Calculated properties

RhNiAl2 (Pmma) by DFT-HSE06 (remark: doubtful: it includes the strain energy of another functional's geometry) → energy per atom referenced to the P4/mmm structure 2.29 meV atom⁻¹
SrPt2Ga3 (P6/mmm) by SevenNet-l3i5 (machine-learned potential) → enthalpy of formation -0.70 eV per atom
CdBi2SiN4 (I-42m), at 10 GPa by DFT-PBEsol → N(E) within ~0.2 eV of EF 0.110 states/eV per atom
CuHg2InSe4 (I-4) by HISS → computed lowest direct band-gap energy E_dir 0.733 eV
In3Ga2Al2As7 (R3m), lattice fixed to that of In3Ga2Al2P7 by DFT-HSE06 → computed band gap 1.33 eV
BaCaLa2Cu (P4/mmm) by mBEEF → N(E) within ~0.2 eV of EF 1.412 states/eV per atom
InGeTe3 (P-31m) by BEEF-vdW → average volume per atom 34.8 Å³ per atom
SrPbSe2 (R-3m) by HLE17 → average electron effective mass 0.30 m0
TiNbMoP3 (R3) by r²SCAN+SOC → N(E) within ~0.2 eV of EF 0.174 states/eV per atom
SrTaN2 (R-3m) by DFT-r2SCAN → enthalpy of formation -1.21 eV per atom
MoAuAl (I4mm), on the lattice of NbAuAl by DFT (LDA) → N(E) within ~0.2 eV of EF 0.988 states/eV per atom, ⟨vF⟩ 2.896 10⁵ m/s
InGa2Sn (Fm-3m) by DFT-PBEsol → compression modulus 52 GPa
ZrCu2Ga (P4/mmm) by DFT-HSE06 → computed band gap 0.00 eV
V2WTa2 (R-3m), lattice fixed to that of V2WMo2 by DFT-r2SCAN → phonon resistivity ρph perpendicular to c at room temperature 16.71 micro-ohm cm, ρc (phonon-limited, 300 K) 15.97 micro-ohm cm, λ 0.818, conduction-electron mean free path at room temperature 3.492 nm
FeAl (Imma), at 4 GPa by PET-OMat-S (machine-learned potential) (remark: without LO-TO splitting) → highest Γ-point phonon frequency 390 cm-1
Mn2B (I4/mcm), lattice fixed to that of Co2B by DFT-HSE06 → N(E) within ~0.2 eV of EF 0.640 states/eV per atom
Nb2Os3Sn2 (R3m) by DFT-r2SCAN → average volume per atom 17.8 Å³ per atom
Sc2MnNbO7 (Cm) by DFT-r2SCAN → maximum spin magnetic moment on a single atom 3.252 Bohr magnetons
MgZn5O6 (P-3m1), uniaxial strain ∥ [0001]: +1% by r²SCAN+D4 → static dielectric constant ε0 20.9
Cu2ZnSnS3Se (P1), uniaxial strain ∥ [010]: -1% by DFT-HSE06 → computed lowest direct band-gap energy E_dir 1.203 eV
Ba2AuP (Fm-3m), +1.5% biaxial strain parallel to (111) by DFT-PBEsol (remark: without LO-TO splitting) → highest Γ-point phonon frequency 153 cm-1
K2MoBr6 (R-3) by TM → computed band gap 0.00 eV
ordered AlP0.5Sb0.5 (P3m1) by PBE0 → computed band gap 1.56 eV
Co6SiGe2 (P-62m) by MACE-MPA-0 (machine-learned potential) → lowest zone-center optical phonon frequency (negative if imaginary) 76.13 cm-1